Simulation summary

HSE06 on r²SCAN geometries gives an O vacancy (charge +1; the missing O was bonded to 1 In and 2 Ga; nearest metals Ga at 1.5 Å, Ga at 2.5 Å, In at 2.6 Å, In at 3.4 Å and Ga at 3.6 Å) in amorphous In-Ga oxide (In:Ga = 1:5) (remark: not checked against measurements; a learned potential made the glass; this form is never the stable one in HSE06) a standard deviation of the whole ESR pattern from In, Ga and H hyperfine splittings of 135.3 mT, a standard deviation of the whole ESR pattern from In, Ga and H hyperfine splittings (without the nucleus that adds most) of 17.4 mT and a participation ratio of the spin (as a share of a cell of about 180 atoms) of 0.021.
RPBE predicts that interstitial Rh (Rh_{i}) in Rh2Si in Pnma (remark: not checked against measurements) has an effective formation energy (stoichiometric crystal at 300 °C) of 3.81 eV.
DFT (r2SCAN) gives a Ga atom (bonded to 6 O at 1.89 to 2.10 Å) in amorphous InGaZnO_x (In/Ga/Zn molar ratio 2/1/2) (no defects, quench #4) (remark: such values missed their lab check; a learned potential made the glass; the sign means little, as η is near 1) a quadrupole coupling C_Q of ⁷¹Ga of 14.2 MHz and a field-gradient asymmetry η of 0.92.
rev-vdW-DF2 gives CH3N(C)CH2CNCH2/Ni(111) (remark: this method missed its lab check) a formation energy (against CH4(g), NH3(g) and H2(g)) of 5.92 eV.
transition-state theory on HSE06//r²SCAN+rVV10 with r²SCAN+rVV10's prefactor predicts that a single As atom adsorbed on clean InAs(110) (remark: the same calculation in r2SCAN+rVV10 missed its lab check on barriers; probably depends on the cell's size) has a rate per path of hopping in the easiest direction (25 °C) of 1.4e-05 s⁻¹, a rate per path of hopping in the easiest direction (100 °C) of 0.043 s⁻¹, a rate per path of hopping in the easiest direction (250 °C) of 420 s⁻¹ and a rate per path of hopping in the easiest direction (400 °C) of 69000 s⁻¹.
transition-state theory on HSE06-D3(BJ)//r²SCAN+rVV10 predicts that the reaction [C4H9S]* + Hf(NMe2)4 → NMe2* + [C4H9S]Hf(NMe2)3 (Hf(NMe2)4 = tetrakis(dimethylamido)hafnium) at a full inhibitor layer of butanethiol (bound by BuSH → C4H9S* + H*; 0.7 per nm²) on dried non-crystalline SiO2 featuring exposed, strained Si sites and free OH groups at an areal density of 1.4 nm⁻² (at a gas pressure of 10 Pa, in a 1.45 nm² simulation cell) (remark: not checked against measurements; an unconfirmed saddle; one patch of a glass that a learned potential made; the slab has a lower form; with estimated vibrations) has a log10 of the rate constant of the reaction from the adsorbed state in s⁻¹ (250 °C) of -3.4.
rev-vdW-DF2 predicts that an adlayer of atomic Co on Al/Co-terminated CoAl(110) (0.91 nm² cell) (remark: lies above a mixture of thinner and denser layers in rev-vdW-DF2) has a work function (4.4 per nm²) of 4.40 eV, a mean Bader charge per adsorbate (4.4 per nm²) of -0.28 e, a work function (8.8 per nm²) of 4.78 eV, a mean Bader charge per adsorbate (8.8 per nm²) of -0.28 e, a work function (11.0 per nm²) of 4.69 eV and a mean Bader charge per adsorbate (11.0 per nm²) of -0.26 e.
DFT (PBEsol) gives Ca-doped SrTiO3 perovskite (4 Ca replacing Sr per 8 f.u.) ((110) layer, ε_biaxial = -2%, one quasi-random configuration, SG Pm, pseudocubic setting with a ≤ b) (remark: not checked against measurements; for one orientation of the dopants) a lattice constant a of 3.829 Å, a lattice constant b of 3.878 Å, a lattice constant c of 3.786 Å and a volume per formula unit of 56.18 Å³.